First-principles data

* monoclinic ZrO2 [P21/c], Hf on Zr's site next to La on Zr's site, charge 0, spin 1/2, about C1 symmetry, nucleus: Zr with 7 O at 2.01 to 2.35 Å, 2.12 Å from the atom with the most spin: PBEsol on HSE06 geometries (remark: a lower, rearranged state exists; the isotropic part is numerically unsure by about 3 MHz; the isotropic part lacks core polarization) isotropic ⁹¹Zr hyperfine coupling a 11.5 MHz
* HfZrO4 [Pc], Ga on Hf's site next to N on O's site, polar orthorhombic phase, Hf and Zr in alternate (001) planes, charge -1, spin 1/2, on the O site with 2 Hf and 1 Zr at a mean 2.11 Å, about C1 symmetry, nucleus: Zr with 6 O at 2.02 to 2.31 Å and 1 N at 2.25 Å, 2.25 Å from the atom with the most spin: hybrid DFT (HSE06) (remark: this charge is never the stable one; the isotropic part is numerically unsure by about 3 MHz; the isotropic part lacks core polarization) isotropic ⁹¹Zr hyperfine coupling a 10.1 MHz